First-principles data

compound, space group, case, functional, remark, result
silicon (Si), P2_1/m, "(0 1 0) surface plane, 5.8 Å film, hydrogen-capped", DFT (PBEsol), -, surface energy γ relative to the bulk crystal and gas-phase H2 0.134 J m-2
Au2Sb, P63/mmc, "(0001) surface, 12.8 Å film", HSE06 hybrid DFT, doubtful: it includes the strain energy of another functional's geometry, E_surf 1.0 J m-2
SnGe2SiSe8, P2, -, r2SCAN meta-GGA, doubtful, directionally averaged hole effective mass (harmonic mean) 0.539 mₑ
SnSi6CGe6, P1, -, r2SCAN meta-GGA, -, D(E) averaged from about 0.4 eV below to about 0.4 eV above EF 0.067 states/eV per atom
InZnPtZr, F-43m, "(1 1 0) surface plane, 9.3 Å film", GAM, -, work function Φ 4.2 eV
Mg3Ni2Sr, P6/mmm, -, HSE06 hybrid DFT, -, compression modulus 50 GPa
In2Cu3PdZr2, P-4m2, "neutral Zr-on-In antisite defect (ZrIn), 32-atom cell, from the pure elements", DFT (PBEsol), -, E_form 1.2 eV
RhIrLa2P2O2, P-4m2, "Mn substitutional on Rh (MnRh), 1 in 4", HSE06 hybrid DFT, doubtful, ΔE_sub 1.2 eV
SnCaSr, -, "(110) slab, about 11 Å thick, with Mg for the outermost Ca", N12-SX, -, valence band maximum below the vacuum level 3.3 eV
Al5NiFe4, P4/mmm, -, HSE06 hybrid DFT, doubtful: it includes the strain energy of another functional's geometry, formation energy from the elements -0.1 eV per atom
NaH2S2O4, C2, "Se substitutional on S (SeS) (2-fold site), 1 in 8", DD-r²SCANH, -, calculated widest band gap in the vicinity of the Fermi level 6.985 eV; calculated occupied-unoccupied gap 6.985 eV
MnPd2In, Fm-3m, "(110) surface, 8.9 Å film", r2SCAN meta-GGA, -, work function Φ 4.5 eV